First-principles data

MgCd7S8 (P3m1) was studied in PBEsol, where its lowest optical phonon at the zone centre (negative if imaginary) equals 40.12 cm⁻¹, its mean electronic relative permittivity equals 5.883, its mean lattice thermal conductivity at 300 K equals 8.280 W/(m K), its lattice thermal conductivity across the c axis at 300 K equals 8.101 W/(m K), its lattice thermal conductivity along the c axis at 300 K equals 8.639 W/(m K) and its mean lattice thermal conductivity at 300 K with a single isotope of each element equals 8.513 W/(m K).